Calculated properties

We ran LAK on r2SCAN geometries on an O atom (neighbours Ga at 1.83 Å (which has 4 O), In at 2.18 Å (5 O), In at 2.19 Å (5 O); 2.42 Å from the defect) at interstitial H (charge 0; as H on metal; nearest metals In at 2.3 Å, Ga at 3.1 Å, In at 3.1 Å, Zn at 3.2 Å and In at 3.2 Å) in amorphous InGaZnO4 of low density (5.24 g/cm³) (remark: a learned potential made the glass; this form is never the stable one in HSE06) and found that its net s spin on the atom (in its PAW sphere) is 0.003 electrons and its net p spin on the atom (in its PAW sphere) is 0.089 electrons.